* CuP2 (copper diphosphide) (space group P21/c), (001) face, film 6.8 angstroms in thickness: DFT-PBEsol workfunction 5.3 eV